DFT results

We ran HSE06 on v_Ti in Ti₂Rh₂SbAs (Pm, No. 6) (at (0.63, 0.5, 0.88) on the 1b Wyckoff position) (remark: further charges may be stable) and found that its transition level above valence band (+2/+1) is 0.30 eV, its transition level below conduction band (+2/+1) is 1.19 eV, its transition level above valence band (+1/0) is 0.36 eV, its transition level below conduction band (+1/0) is 1.13 eV, its transition level above valence band (0/-2) is 0.43 eV and its transition level below conduction band (0/-2) is 1.07 eV.